Simulation summary

Within DD-r2SCANH, Cd3NCl2I (space group Pm) is found to have a calculated smallest direct gap of 2.617 eV.